With PBEsol, we obtain for Cs$_{2}$SnBrCl$_{3}$I$_{2}$ (Fmm2) ((100) plane strained biaxially by +1%) (remark: doubtful) an average high-frequency dielectric constant of 3.772 and a long-wavelength index of refraction (isotropic average) of 1.942.
Calculations on In$_{2}$GaAl$_{2}$N$_{5}$ (R3m) (ε_[1$\bar{1}$00] = +1%, uniaxial) with r²SCAN (remark: doubtful) yield an average high-frequency dielectric constant of 5.763 and a long-wavelength index of refraction (isotropic average) of 2.401.
Calculations on Cs$_{2}$NaLiTeSe (I2$_{1}$2$_{1}$2$_{1}$) with PBEsol yield an average high-frequency dielectric constant of 4.490 and a long-wavelength index of refraction (isotropic average) of 2.119.
Calculations on V2MoO8 (Cmm2) (-2.25% uniaxial strain along [010], other dimensions held) with PBEsol (remark: doubtful) yield an average high-frequency dielectric constant of 6.379 and a long-wavelength index of refraction (isotropic average) of 2.526.
With LDA, we obtain for Sr2AlO3H (I4mm) an average high-frequency dielectric constant of 3.859, a long-wavelength index of refraction (isotropic average) of 1.964 and a Δn (n$_{e}$ − n$_{o}$) of 0.025.
Calculations on ScAl4Sb4P (I-4) with PBEsol yield an average high-frequency dielectric constant of 11.81 and a long-wavelength index of refraction (isotropic average) of 3.437.
With LDA, we obtain for RbK2Cu3As2 (R-3m) (remark: doubtful) an average high-frequency dielectric constant of 8.676 and a long-wavelength index of refraction (isotropic average) of 2.946.
With PBEsol, we obtain for LiAgGeO$_{3}$ (P2$_{1}$2$_{1}$2$_{1}$) (remark: doubtful) an average high-frequency dielectric constant of 4.446 and a long-wavelength index of refraction (isotropic average) of 2.108.
With PBEsol, we obtain for SnSiGe$_{3}$O$_{9}$ (C2) an average high-frequency dielectric constant of 4.015 and a long-wavelength index of refraction (isotropic average) of 2.004.
With r²SCAN, we obtain for Cs$_{2}$Rb$_{4}$OTe$_{2}$ (C2/m) an average high-frequency dielectric constant of 3.826 and a long-wavelength index of refraction (isotropic average) of 1.956.
Calculations on monoclinic ordered CuAlSe0.5S0.5Te (C2) with PBEsol (remark: doubtful) yield an average high-frequency dielectric constant of 9.136 and a long-wavelength index of refraction (isotropic average) of 3.023.
With PBEsol, we obtain for Fr2RbBiH5F (I4mm) an average high-frequency dielectric constant of 3.973, a long-wavelength index of refraction (isotropic average) of 1.993 and a Δn (n$_{e}$ − n$_{o}$) of -0.171.
With PBEsol, we obtain for Ca$_{3}$Al$_{2}$GaSi$_{2}$TaO$_{14}$ (C2) an average high-frequency dielectric constant of 3.404 and a long-wavelength index of refraction (isotropic average) of 1.845.
Calculations on BeHgS$_{2}$ (R3m) with PBEsol (remark: doubtful) yield an average high-frequency dielectric constant of 7.815 and a long-wavelength index of refraction (isotropic average) of 2.796.
With r²SCAN, we obtain for Tl$_{3}$VSe$_{2}$S$_{2}$ (Fmm2) an average high-frequency dielectric constant of 7.679 and a long-wavelength index of refraction (isotropic average) of 2.771.
Calculations on InAl$_{2}$P$_{2}$Sb (Cm) with PBEsol (remark: doubtful) yield an average high-frequency dielectric constant of 10.76, a lattice thermal conductivity at room temperature, averaged over x, y and z of 18.13 W/mK, a κ$_{l}$,avg (300 K, no isotope scattering) of 18.25 W/mK and a long-wavelength index of refraction (isotropic average) of 3.280.